According to DFT-r2SCAN, KCuMnSe2S [Cmcm] has a K 3p orbital occupancy per atom of 6.0, a K 3p-band center vs. EF (occupied states) of -14.03 eV, a Cu 3d orbital occupancy per atom of 9.6, a Cu 3d-band center vs. EF (occupied states) of -2.53 eV, a Mn 3d orbital occupancy per atom of 5.3 and a Mn 3d-band center vs. EF (occupied states) of -3.51 eV. At the DFT-r2SCAN level, HfVSn4 [I4/mcm] shows a Sn 5p orbital occupancy per atom of 2.6 and a Sn 5p-band center vs. EF (occupied states) of -2.99 eV.